Calculated properties

Q: What does GGA-PBEsol give for In2NP (P3m1) (P3m1 order with 38% unlike pairs)?
A: The formation energy is 0.0 eV/atom.

Task: estimate the MACE-MPA-0 (machine-learned potential) result for ScTiCoZn (P4mm).
Answer: formation energy -0.3 eV/atom

Q: What does GGA-PBEsol give for Ge6SSe2Te3 (C2/m)?
A: The formation energy is -0.2 eV/atom.

Task: estimate the vdW-DF-cx result for Ni5CuIn4 (P4/mmm) (remark: doubtful: it includes the strain energy of another functional's geometry).
Answer: formation energy 0.0 eV/atom

Task: estimate the SCAN result for SnGeO4 (P21/c) (remark: doubtful: it includes the strain energy of another functional's geometry).
Answer: formation energy -1.9 eV/atom

Task: estimate the HSE result for FeIrMnGa (F-43m).
Answer: formation energy -0.4 eV/atom

Task: estimate the GGA-PBEsol result for La2AgN2O (C2/m).
Answer: formation energy -1.3 eV/atom

Task: estimate the LDA result for MnPt5Sb (P4/mmm).
Answer: formation energy -0.3 eV/atom

Q: What does PET-OMat-S (machine-learned potential) give for ZrPtSi (P63mc)?
A: The formation energy is -1.0 eV/atom.

Q: What does optPBE-vdW give for In3Cu2Co2Sb3 (P3m1)?
A: The formation energy is 0.0 eV/atom.

Q: What does r²SCAN give for Ta6NiAl (Pm-3)?
A: The formation energy is -0.1 eV/atom.

Task: estimate the GGA-PBEsol result for Pd8Al (I4/mmm).
Answer: formation energy -0.3 eV/atom

Q: What does HSE give for PtAl4Pb (P4/mmm)?
A: The formation energy is -0.4 eV/atom.

Task: estimate the RPA@PBEsol result for CoNi2Ge (P4/mmm) (remark: doubtful: it includes the strain energy of another functional's geometry).
Answer: formation energy -0.2 eV/atom

Task: estimate the GGA-PBEsol result for Pt3Co4Ni (Pm).
Answer: formation energy 0.0 eV/atom

Task: estimate the SevenNet-l3i5 (machine-learned potential) result for ScIn2AlN4 (P4/mmm).
Answer: formation energy -0.5 eV/atom

Q: What does r²SCAN give for Zn4HfGeO8 (C2/m)?
A: The formation energy is -2.1 eV/atom.

Task: estimate the WC result for Pt2PdMn3 (P3m1) (remark: not the ground state; doubtful: it includes the strain energy of another functional's geometry).
Answer: formation energy 0.1 eV/atom

Q: What does GGA-PBEsol give for Mn3Co3Al5Ge (Cmm2)?
A: The formation energy is -0.4 eV/atom.

Q: What does r²SCAN give for Ba2MgN6Ge6O6 (R-3)?
A: The formation energy is -1.2 eV/atom.

Task: estimate the AM05 result for Co2Pt2PdNi (P4mm) (remark: doubtful: it includes the strain energy of another functional's geometry).
Answer: formation energy 0.0 eV/atom

Task: estimate the optB86b-vdW result for TiPt7 (Fm-3m) (remark: doubtful: it includes the strain energy of another functional's geometry).
Answer: formation energy -0.4 eV/atom

Task: estimate the rVV10 result for C30H20OTe (P-1).
Answer: formation energy -0.1 eV/atom

Task: estimate the r2SCAN-L result for Cr2SSe2 (R-3m) (remark: doubtful: it includes the strain energy of another functional's geometry).
Answer: formation energy -0.8 eV/atom